BrF5 [I4, no. 79] was studied in r²SCAN+rVV10, where its crystallographic density Dx equals 3.51 g cm⁻³, its decomposition energy (negative if stable) equals 10 meV atom⁻¹ and its cohesive energy per atom equals 2.01 eV atom⁻¹. In experiments on BrF5 (solid), the density is 3.09 g/cm³.
Within DFT (r2SCAN), VO [P63/mmc] is found to have a crystallographic density Dx of 5.74 g cm⁻³ and a cohesive energy per atom of 5.97 eV atom⁻¹. Experiment gives VO (Fm-3m) a cohesive energy of 1195 kJ/mol (heats of formation). Experiment gives VO (cubic, defect NaCl type, Fm-3m) a density of 5.76 g/cm³.
Within r²SCAN+U, RbCrCl3 [C2/c, no. 15] is found to have a crystallographic density Dx of 2.98 g cm⁻³ and a decomposition energy (negative if stable) of -10 meV atom⁻¹.
LiNi3H4 [I4/mmm, no. 139] was studied in DFT (r2SCAN), where its crystallographic density Dx equals 6.22 g cm⁻³, its cohesive energy per atom equals 3.24 eV atom⁻¹ and its total density of states (TDOS) at EF equals 0.288 per eV per atom.
Within r²SCAN+rVV10, BeHF [C2/m] is found to have a crystallographic density Dx of 1.39 g cm⁻³, a decomposition energy (negative if stable) of 63 meV atom⁻¹ and a cohesive energy per atom of 4.10 eV atom⁻¹.
Within DFT (r2SCAN), ThScSi [P4/nmm] is found to have a crystallographic density Dx of 7.04 g cm⁻³, a decomposition energy (negative if stable) of 32 meV atom⁻¹, a cohesive energy per atom of 5.51 eV atom⁻¹ and a total density of states (TDOS) at EF of 0.95 per eV per atom.
Within DFT-LDA, YNi2B2 [I4/mmm] is found to have a crystallographic density Dx of 7.00 g cm⁻³ and a total density of states (TDOS) at EF of 0.85 per eV per atom.
NdBi2O4Cl [P4/mmm, no. 123] was studied in DFT (PBE), where its crystallographic density Dx equals 7.60 g cm⁻³ and its decomposition energy (negative if stable) equals -72 meV atom⁻¹.
LaNi3Mn4O12 [Im-3, no. 204] was studied in DFT (r2SCAN), where its crystallographic density Dx equals 6.19 g cm⁻³, its decomposition energy (negative if stable) equals 88 meV atom⁻¹, its cohesive energy per atom equals 5.22 eV atom⁻¹ and its total density of states (TDOS) at EF equals 0.13 per eV per atom.
Within r²SCAN+D4, Bi2AlTe2Br5 [P-1, no. 2] is found to have a crystallographic density Dx of 5.47 g cm⁻³ and a decomposition energy (negative if stable) of 12 meV atom⁻¹.
Within DFT (r2SCAN), Mn2FeRuGe2 [P-4m2, no. 115] is found to have a crystallographic density Dx of 7.63 g cm⁻³, a decomposition energy (negative if stable) of 47 meV atom⁻¹, a cohesive energy per atom of 4.38 eV atom⁻¹ and a total density of states (TDOS) at EF of 0.38 per eV per atom.
SrSeO3 [Pnma] was studied in DFT (PBE), where its crystallographic density Dx equals 4.43 g cm⁻³, its decomposition energy (negative if stable) equals -100 meV atom⁻¹ and its cohesive energy per atom equals 4.61 eV atom⁻¹.
PbFeO4 [P2/c, no. 13] was studied in r²SCAN+U, where its crystallographic density Dx equals 7.84 g cm⁻³ and its decomposition energy (negative if stable) equals 118 meV atom⁻¹.
Within DFT (r2SCAN), MnVN2 [Cmcm, no. 63] is found to have a crystallographic density Dx of 6.24 g cm⁻³, a decomposition energy (negative if stable) of 94 meV atom⁻¹ and a total density of states (TDOS) at EF of 0.13 per eV per atom.
Within DFT (r2SCAN), KI3 [P4/mmm, no. 123] is found to have a crystallographic density Dx of 3.47 g cm⁻³, a decomposition energy (negative if stable) of 40 meV atom⁻¹ and a cohesive energy per atom of 1.99 eV atom⁻¹.
Ni2HfGa [Fm-3m, no. 225] was studied in DFT (r2SCAN), where its crystallographic density Dx equals 11.11 g cm⁻³, its cohesive energy per atom equals 5.18 eV atom⁻¹ and its total density of states (TDOS) at EF equals 0.68 per eV per atom.
Gd6SnSb [Fm-3m, no. 225] was studied in DFT (r2SCAN), where its crystallographic density Dx equals 8.46 g cm⁻³, its decomposition energy (negative if stable) equals 60 meV atom⁻¹, its cohesive energy per atom equals 4.33 eV atom⁻¹ and its total density of states (TDOS) at EF equals 0.85 per eV per atom.
Within DFT (r2SCAN), CsZn2AlTe4 [C222] is found to have a crystallographic density Dx of 5.04 g cm⁻³, a decomposition energy (negative if stable) of 56 meV atom⁻¹ and a cohesive energy per atom of 2.77 eV atom⁻¹.
Within DFT (r2SCAN), Heusler Ir2MnAl is found to have a crystallographic density Dx of 14.11 g cm⁻³, a decomposition energy (negative if stable) of 18 meV atom⁻¹, a cohesive energy per atom of 6.02 eV atom⁻¹ and a total density of states (TDOS) at EF of 0.44 per eV per atom.
RbAsF6 [R-3, no. 148] was studied in DFT (r2SCAN), where its crystallographic density Dx equals 3.79 g cm⁻³, its decomposition energy (negative if stable) equals -256 meV atom⁻¹ and its cohesive energy per atom equals 3.77 eV atom⁻¹.
Al3CrO6 [R-3, no. 148] was studied in r²SCAN+U, where its crystallographic density Dx equals 4.32 g cm⁻³ and its decomposition energy (negative if stable) equals 9 meV atom⁻¹.
Within r²SCAN+U, CoAsO4 [I-4] is found to have a crystallographic density Dx of 3.31 g cm⁻³ and a decomposition energy (negative if stable) of 106 meV atom⁻¹.
Within DFT (PBE), KIr2O6 [Fd-3m, no. 227] is found to have a crystallographic density Dx of 6.63 g cm⁻³, a cohesive energy per atom of 4.73 eV atom⁻¹ and a total density of states (TDOS) at EF of 0.84 per eV per atom.
Within r²SCAN+U, BiMnO3 [C2/c, no. 15] is found to have a crystallographic density Dx of 8.41 g cm⁻³. As measured, BiMnO3 (perovskite) has a density of 8.43 g/cm³ (from unit-cell volume).